Relaxed structures from a DFT study of Au on Ga's site at the Ga core of the Lomer edge dislocation in GaAs (F-43m)

They can include metastable forms and reference structures, such as a clean host or a free molecule. Learned potentials proposed many of the starting structures, and made any amorphous part.

The defect in the dipole's cell (As280AuGa279, charge -1, net moment 1 μB), relaxed in r2SCAN:
560
Lattice="19.9079 -20.1493 -2.0116 19.9108 20.1493 1.9971 0 0 16.0337" pbc="T T T"
Ga 19.947 -18.011 -0.01
As 22.041 -16.569 -0.01
As 18.072 -16.515 -0.009
Ga 20.439 -12.255 -0.01
Ga 24.43 -12.287 -0.011
Ga 16.544 -12.147 -0.01
Ga 12.628 -11.978 -0.007
As 26.511 -10.883 -0.01
As 18.53 -10.758 -0.009
As 22.451 -10.814 -0.01
As 10.612 -10.672 -0.006
As 14.637 -10.681 -0.009
Ga 8.622 -6.668 -0.006
Ga 12.592 -6.674 -0.007
Ga 16.494 -6.566 -0.007
Ga 20.364 -6.477 -0.009
Ga 24.376 -6.469 -0.011
Ga 28.469 -6.376 -0.011
Ga 32.584 -6.376 -0.012
As 10.609 -5.361 -0.005
As 6.717 -5.216 -0.008
As 14.5 -5.226 -0.005
As 18.351 -5.038 -0.008
As 22.315 -5.028 -0.01
As 26.354 -4.975 -0.011
As 34.69 -4.979 -0.012
As 30.523 -4.854 -0.012
Ga 9.388 -1.234 -0.006
Ga 11.824 -1.235 -0.006
Ga 1.521 -0.798 -0.009
Ga 5.531 -0.816 -0.012
Ga 15.672 -0.821 -0.007
Ga 19.688 -0.742 -0.008
Ga 23.725 -0.698 -0.01
Ga 37.325 -0.705 -0.021
Ga 27.817 -0.62 -0.012
Ga 33.234 -0.622 -0.015
As 19.551 -19.407 1.996
Ga 18.289 -15.1 1.996
Ga 22.257 -15.149 1.995
As 20.328 -13.677 1.995
As 24.345 -13.739 1.994
As 16.474 -13.521 1.997
Ga 18.527 -9.365 1.997
Ga 22.452 -9.369 1.994
Ga 26.499 -9.394 1.993
Ga 30.53 -9.395 1.992
Ga 10.61 -9.328 1.999
Ga 14.624 -9.336 1.997
As 8.601 -8.013 1.999
As 12.621 -8.017 1.998
As 16.575 -7.936 1.998
As 20.467 -7.902 1.995
As 24.461 -7.929 1.993
As 28.51 -7.874 1.993
Ga 10.608 -4.027 1.999
Ga 6.832 -3.858 1.998
Ga 14.38 -3.862 1.998
Ga 18.155 -3.625 1.996
Ga 22.127 -3.596 1.995
Ga 26.22 -3.519 1.993
Ga 34.833 -3.522 1.99
Ga 30.53 -3.36 1.992
As 8.784 -2.511 1.999
As 12.433 -2.511 1.998
As 5.106 -2.212 1.996
As 16.105 -2.213 1.997
As 20.045 -2.149 1.996
As 24.055 -2.118 1.994
As 36.989 -2.121 1.989
As 28.222 -2.023 1.993
As 32.828 -2.025 1.991
Ga 8.17 1.908 1.998
Ga 13.043 1.913 1.997
Ga 4.044 2.082 1.988
Ga 17.176 2.099 1.996
Ga 21.189 2.146 1.995
Ga 25.127 2.206 1.995
Ga 35.922 2.202 1.987
Ga 28.791 2.682 1.992
Ga 32.258 2.681 1.991
As 10.615 3.108 1.999
As 6.235 3.471 1.998
As 14.991 3.466 1.997
As 19.096 3.583 1.996
As 23.066 3.637 1.995
As 26.768 3.933 1.993
As 34.281 3.931 1.991
As 30.524 4.278 1.992
Ga 8.609 7.727 2.006
Ga 12.636 7.721 2
Ga 16.711 7.866 1.997
Ga 20.702 7.902 1.995
Ga 24.593 8.011 1.993
Ga 28.507 8.174 1.991
As 10.622 9.251 2.002
As 14.631 9.265 1.998
As 18.687 9.336 1.996
As 22.608 9.399 1.993
As 26.5 9.475 1.991
Ga 24.629 13.598 1.991
Ga 16.757 13.667 2.006
Ga 20.767 13.678 1.999
As 18.801 15.101 2.01
As 22.772 15.123 1.984
Ga 19.947 -18.011 4.002
As 22.041 -16.569 4
As 18.072 -16.515 4
Ga 20.439 -12.256 4
Ga 24.43 -12.287 3.999
Ga 16.544 -12.147 4.004
Ga 12.627 -11.978 4.003
As 26.51 -10.884 3.996
As 18.53 -10.758 4.002
As 22.451 -10.814 3.998
As 10.612 -10.671 4.004
As 14.637 -10.681 4.003
Ga 8.625 -6.67 4.004
Ga 12.593 -6.674 4.002
Ga 16.493 -6.565 4.002
Ga 20.364 -6.477 4
Ga 24.376 -6.469 3.998
Ga 28.469 -6.377 3.997
Ga 32.585 -6.377 3.996
As 10.61 -5.361 4.003
As 6.72 -5.219 4.004
As 14.499 -5.224 4.002
As 18.351 -5.038 4
As 22.315 -5.028 3.999
As 26.354 -4.975 3.997
As 34.692 -4.977 3.996
As 30.525 -4.854 3.996
Ga 9.387 -1.236 4.004
Ga 11.824 -1.236 4.002
Ga 1.533 -0.754 4.007
Ga 5.535 -0.828 4.005
Ga 15.671 -0.82 4.001
Ga 19.687 -0.742 4
Ga 23.725 -0.698 3.999
Ga 37.324 -0.703 3.994
Ga 27.817 -0.621 3.997
Ga 33.234 -0.621 3.995
As 7.738 0.529 4.005
As 13.476 0.531 4.001
As 3.666 0.696 4.007
As 17.55 0.694 4
As 21.583 0.744 3.999
As 25.62 0.817 3.999
As 35.429 0.816 3.993
As 29.28 1.344 3.997
As 31.768 1.343 3.996
Ga 10.617 4.633 4.003
Ga 6.401 4.905 4.005
Ga 14.83 4.91 4.001
Ga 18.883 5.008 4
Ga 22.849 5.054 3.999
Ga 26.678 5.307 3.997
Ga 34.37 5.304 3.995
Ga 30.523 5.579 3.996
As 8.582 6.216 4.004
As 12.651 6.213 4.002
As 16.794 6.41 4.001
As 20.812 6.476 3.999
As 24.663 6.632 3.997
As 28.514 6.839 3.997
As 32.534 6.838 3.995
Ga 14.639 10.749 4.005
Ga 18.686 10.78 4.002
Ga 22.609 10.791 3.999
Ga 26.509 10.82 3.996
As 16.669 12.207 4.007
As 20.668 12.246 4
As 24.559 12.221 3.995
As 12.632 12.276 4.004
Ga 19.006 16.541 4.005
Ga 22.965 16.52 3.998
As 21.077 17.993 4.018
As 19.558 -19.418 5.996
Ga 22.256 -15.155 6.01
Ga 18.296 -15.109 6.011
As 20.33 -13.678 6.005
As 24.348 -13.74 6.001
As 16.48 -13.527 6.009
Ga 18.528 -9.364 6.006
Ga 22.453 -9.37 6.003
Ga 26.5 -9.395 6.001
Ga 10.609 -9.328 6.008
Ga 14.623 -9.334 6.007
As 8.601 -8.012 6.01
As 12.621 -8.016 6.007
As 16.576 -7.935 6.005
As 20.468 -7.902 6.004
As 24.462 -7.93 6.002
As 28.51 -7.875 6
Ga 10.608 -4.027 6.008
Ga 6.832 -3.857 6.01
Ga 14.38 -3.862 6.006
Ga 18.155 -3.625 6.004
Ga 22.127 -3.596 6.003
Ga 26.22 -3.519 6.002
Ga 34.833 -3.522 6.001
Ga 30.53 -3.36 6.001
As 8.784 -2.51 6.009
As 12.433 -2.511 6.006
As 5.106 -2.212 6.015
As 16.105 -2.213 6.005
As 20.045 -2.149 6.004
As 24.055 -2.118 6.003
As 36.989 -2.121 5.999
As 28.222 -2.023 6.002
As 32.828 -2.025 6
Ga 8.17 1.908 6.011
Ga 13.043 1.913 6.006
Ga 4.045 2.082 6.025
Ga 17.177 2.099 6.004
Ga 21.189 2.146 6.004
Ga 25.127 2.206 6.003
Ga 35.922 2.202 6
Ga 28.791 2.682 6.001
Ga 32.258 2.681 6.001
As 10.615 3.108 6.007
As 6.235 3.471 6.011
As 14.991 3.466 6.006
As 19.096 3.583 6.005
As 23.066 3.637 6.004
As 26.768 3.934 6.002
As 34.281 3.931 5.999
As 30.524 4.279 6.001
Ga 8.608 7.727 6.002
Ga 12.634 7.717 6.005
Ga 16.71 7.863 6.005
Ga 20.702 7.899 6.004
Ga 24.595 8.009 6.003
Ga 28.507 8.174 6.002
As 10.621 9.249 6.004
As 14.627 9.258 6.006
As 18.688 9.333 6.006
As 22.609 9.395 6.003
As 26.5 9.474 6.003
Ga 24.639 13.586 6.003
Ga 16.76 13.671 6.006
Ga 20.769 13.67 6.005
As 18.812 15.11 6.005
As 22.781 15.107 6.004
Ga 19.971 -18.052 8.017
As 22.058 -16.584 8.008
As 18.091 -16.538 8.013
Ga 20.44 -12.258 8.01
Ga 24.433 -12.29 8.007
Ga 16.545 -12.148 8.012
Ga 12.628 -11.978 8.012
As 26.512 -10.884 8.005
As 18.532 -10.758 8.01
As 22.453 -10.816 8.007
As 10.613 -10.672 8.013
As 14.638 -10.682 8.011
Ga 8.622 -6.668 8.014
Ga 12.591 -6.673 8.011
Ga 16.494 -6.566 8.009
Ga 20.364 -6.477 8.008
Ga 24.376 -6.47 8.006
Ga 28.469 -6.377 8.005
Ga 32.583 -6.378 8.003
As 10.608 -5.36 8.012
As 6.717 -5.215 8.017
As 14.5 -5.226 8.009
As 18.351 -5.038 8.009
As 22.315 -5.028 8.007
As 26.354 -4.975 8.006
As 34.69 -4.98 8.003
As 30.523 -4.854 8.005
Ga 9.388 -1.234 8.015
Ga 11.825 -1.235 8.01
Ga 1.52 -0.798 8.025
Ga 5.532 -0.816 8.023
Ga 15.672 -0.82 8.009
Ga 19.688 -0.742 8.008
Ga 23.725 -0.698 8.007
Ga 37.325 -0.705 8.009
Ga 27.817 -0.62 8.006
Ga 33.234 -0.622 8.006
As 7.743 0.535 8.019
As 13.477 0.531 8.009
As 3.659 0.698 8.035
As 17.551 0.694 8.008
As 21.583 0.744 8.008
As 25.62 0.817 8.007
As 35.429 0.814 8.003
As 29.28 1.345 8.006
As 31.768 1.342 8.004
Ga 10.625 4.638 8.008
Ga 6.426 4.932 8.001
Ga 14.833 4.91 8.01
Ga 18.885 5.008 8.009
Ga 22.85 5.054 8.008
Ga 26.678 5.308 8.006
Ga 34.372 5.302 8.006
Ga 30.525 5.578 8.006
As 8.598 6.231 8.004
As 12.656 6.216 8.01
As 16.796 6.411 8.011
As 20.813 6.476 8.009
As 24.664 6.632 8.007
As 28.515 6.839 8.007
As 32.536 6.836 8.005
Ga 14.639 10.748 8.008
Ga 10.62 10.751 8.01
Ga 18.686 10.78 8.009
Ga 22.609 10.791 8.007
Ga 26.509 10.821 8.009
As 16.669 12.207 8.006
As 20.667 12.246 8.009
As 24.559 12.221 8.011
As 12.63 12.274 8.011
Ga 19.006 16.541 8.006
Ga 22.966 16.52 8.01
As 21.077 17.993 7.991
As 19.537 -19.445 10.013
Ga 22.26 -15.161 10.012
Ga 18.297 -15.113 10.012
As 20.333 -13.683 10.012
As 24.349 -13.742 10.011
As 16.482 -13.53 10.014
Ga 18.528 -9.364 10.013
Ga 22.453 -9.371 10.011
Ga 26.502 -9.395 10.01
Ga 10.609 -9.327 10.017
Ga 14.623 -9.334 10.014
As 8.6 -8.012 10.018
As 12.621 -8.016 10.015
As 16.576 -7.934 10.014
As 20.469 -7.902 10.012
As 24.463 -7.93 10.01
As 28.511 -7.874 10.009
Ga 10.604 -4.026 10.016
Ga 14.383 -3.864 10.013
Ga 6.82 -3.845 10.02
Ga 18.155 -3.624 10.013
Ga 22.127 -3.596 10.011
Ga 26.22 -3.519 10.01
Ga 34.833 -3.52 10.006
Ga 30.53 -3.359 10.009
As 8.781 -2.507 10.02
As 12.436 -2.516 10.011
As 5.096 -2.198 10.03
As 16.106 -2.213 10.014
As 20.045 -2.149 10.013
As 24.055 -2.118 10.011
As 36.987 -2.136 10.003
As 28.221 -2.022 10.01
As 32.824 -2.027 10.008
Ga 8.203 1.923 10.015
Ga 13.049 1.914 10.014
Ga 4.128 2.135 10.017
Ga 17.179 2.099 10.013
Ga 21.19 2.146 10.012
Ga 25.128 2.207 10.012
Ga 35.93 2.196 10.011
Ga 28.791 2.683 10.01
Ga 32.261 2.678 10.011
As 10.631 3.116 10.013
As 6.289 3.51 10.001
As 14.995 3.467 10.015
As 19.097 3.583 10.014
As 23.067 3.637 10.013
As 26.768 3.934 10.01
As 34.286 3.926 10.009
As 30.527 4.277 10.009
Ga 8.61 7.727 10.014
Ga 12.637 7.721 10.015
Ga 16.711 7.866 10.014
Ga 20.702 7.902 10.013
Ga 24.594 8.011 10.012
Ga 28.507 8.174 10.011
As 10.622 9.25 10.015
As 14.631 9.265 10.016
As 18.688 9.337 10.015
As 22.608 9.399 10.014
As 26.5 9.475 10.013
Ga 24.63 13.598 10.015
Ga 16.757 13.667 10.007
Ga 20.766 13.678 10.01
As 18.801 15.102 10.001
As 22.772 15.123 10.023
Ga 19.97 -18.052 12.008
As 22.058 -16.584 12.015
As 18.09 -16.537 12.011
Ga 20.44 -12.258 12.014
Ga 24.434 -12.289 12.014
Ga 16.545 -12.148 12.016
Ga 12.628 -11.978 12.019
As 26.512 -10.884 12.014
As 18.532 -10.758 12.017
As 22.453 -10.816 12.015
As 10.613 -10.672 12.02
As 14.638 -10.682 12.017
Ga 8.62 -6.666 12.021
Ga 12.591 -6.672 12.019
Ga 16.493 -6.565 12.018
Ga 20.364 -6.477 12.016
Ga 24.377 -6.47 12.014
Ga 28.47 -6.376 12.014
Ga 32.587 -6.375 12.013
As 10.608 -5.36 12.02
As 6.716 -5.214 12.021
As 14.499 -5.224 12.019
As 18.351 -5.038 12.017
As 22.315 -5.028 12.016
As 26.355 -4.975 12.014
As 34.692 -4.976 12.012
As 30.525 -4.853 12.013
Ga 9.409 -1.235 12.022
Ga 11.841 -1.246 12.019
Ga 5.571 -0.789 12.022
Ga 15.674 -0.82 12.018
Ga 19.688 -0.743 12.017
Ga 23.724 -0.698 12.015
Ga 37.329 -0.721 12.011
Au 1.772 -0.631 12.03
Ga 27.816 -0.619 12.014
Ga 33.234 -0.624 12.012
As 7.788 0.549 12.022
As 13.481 0.531 12.018
As 17.553 0.694 12.017
As 21.583 0.744 12.016
As 3.792 0.811 12.023
As 25.619 0.817 12.016
As 35.432 0.803 12.01
As 29.277 1.346 12.014
As 31.767 1.338 12.013
Ga 10.628 4.639 12.02
Ga 6.426 4.928 12.022
Ga 14.834 4.911 12.019
Ga 18.885 5.009 12.018
Ga 22.85 5.055 12.017
Ga 26.678 5.307 12.015
Ga 34.373 5.301 12.012
Ga 30.526 5.578 12.013
As 8.599 6.23 12.021
As 12.658 6.218 12.02
As 16.797 6.412 12.019
As 20.813 6.477 12.018
As 24.664 6.632 12.016
As 28.515 6.838 12.015
As 32.536 6.835 12.012
Ga 10.622 10.752 12.02
Ga 14.645 10.757 12.02
Ga 18.687 10.787 12.018
Ga 22.605 10.799 12.017
Ga 26.506 10.825 12.017
As 16.674 12.22 12.021
As 24.556 12.227 12.019
As 12.632 12.276 12.02
As 20.665 12.257 12.019
Ga 19.031 16.549 11.986
Ga 22.919 16.579 12.024
As 21.022 18.038 12.033
As 19.557 -19.418 14.029
Ga 22.256 -15.155 14.013
Ga 18.296 -15.109 14.014
As 20.33 -13.678 14.019
As 24.348 -13.74 14.02
As 16.48 -13.527 14.019
Ga 18.528 -9.364 14.02
Ga 22.453 -9.37 14.018
Ga 26.501 -9.394 14.019
Ga 10.609 -9.328 14.024
Ga 14.623 -9.334 14.021
As 8.6 -8.012 14.024
As 12.621 -8.016 14.022
As 16.576 -7.935 14.022
As 20.468 -7.902 14.02
As 24.462 -7.93 14.019
As 28.511 -7.874 14.018
Ga 10.604 -4.026 14.024
Ga 14.383 -3.864 14.025
Ga 6.82 -3.845 14.023
Ga 18.155 -3.625 14.021
Ga 22.127 -3.597 14.02
Ga 26.219 -3.518 14.018
Ga 34.833 -3.52 14.018
Ga 30.53 -3.359 14.018
As 8.781 -2.508 14.023
As 12.435 -2.517 14.028
As 5.096 -2.198 14.015
As 16.106 -2.213 14.022
As 20.045 -2.149 14.021
As 24.055 -2.118 14.02
As 36.987 -2.136 14.018
As 28.221 -2.022 14.018
As 32.824 -2.027 14.017
Ga 8.203 1.923 14.028
Ga 13.049 1.915 14.023
Ga 4.127 2.135 14.03
Ga 17.179 2.099 14.021
Ga 21.19 2.146 14.02
Ga 25.127 2.206 14.02
Ga 35.929 2.196 14.009
Ga 28.791 2.683 14.018
Ga 32.261 2.678 14.015
As 10.631 3.117 14.028
As 6.288 3.51 14.042
As 14.995 3.467 14.023
As 19.097 3.584 14.022
As 23.067 3.637 14.021
As 26.768 3.934 14.019
As 34.286 3.926 14.015
As 30.527 4.276 14.017
Ga 8.61 7.727 14.028
Ga 12.638 7.722 14.025
Ga 16.712 7.868 14.023
Ga 20.701 7.903 14.021
Ga 24.593 8.012 14.019
Ga 28.507 8.174 14.018
As 10.623 9.251 14.026
As 14.632 9.266 14.024
As 18.688 9.339 14.023
As 22.607 9.4 14.02
As 26.5 9.475 14.019
Ga 24.622 13.611 14.019
Ga 16.775 13.689 14.023
Ga 20.761 13.693 14.022
As 18.813 15.14 14.022
As 22.766 15.138 14.02
As 7.742 0.534 16.025
As 13.477 0.53 16.027
As 3.659 0.698 16.012
As 17.551 0.694 16.025
As 21.583 0.744 16.025
As 25.62 0.817 16.024
As 35.429 0.813 16.018
As 29.28 1.344 16.022
As 31.768 1.342 16.021
Ga 10.626 4.639 16.033
Ga 6.426 4.932 16.043
Ga 14.833 4.911 16.027
Ga 18.884 5.009 16.026
Ga 22.849 5.055 16.025
Ga 26.678 5.308 16.023
Ga 34.373 5.301 16.018
Ga 30.525 5.578 16.02
As 8.598 6.231 16.038
As 12.657 6.218 16.03
As 16.796 6.412 16.027
As 20.813 6.477 16.025
As 24.663 6.632 16.023
As 28.515 6.838 16.022
As 32.536 6.835 16.02
Ga 10.621 10.753 16.03
Ga 14.644 10.757 16.027
Ga 18.687 10.787 16.027
Ga 22.605 10.798 16.023
Ga 26.506 10.825 16.021
As 16.674 12.22 16.026
As 24.556 12.227 16.02
As 12.632 12.276 16.029
As 20.665 12.257 16.024
Ga 22.921 16.578 16.016
As 21.021 18.034 16.012
Ga 19.029 16.547 16.059
